* Ba$_{4}$AlFeNb$_{2}$O$_{12}$ (Amm2), +4.5% uniaxial strain along [010], other dimensions held: PBEsol+U magnetization M 0.25 μ_B/atom
* defect chalcopyrite cadmium gallium telluride, +1.5% uniaxial strain along [001]: SevenNet-0 (machine-learned potential) elastic strain energy 0.439 meV/atom, axial stress under uniaxial loading (tensile positive) 0.282 GPa
* SnGeSi2O8 (P3m1): GGA-PBE harmonic average of the effective mass of holes over crystal directions 1.998 m_e
* TaMo (R$\bar{3}$m), +4.5% biaxial strain in the (0001) plane, other dimensions held: LAK electronic DOS in a window of about ±0.2 eV centered on the Fermi energy 0.890 states/eV per atom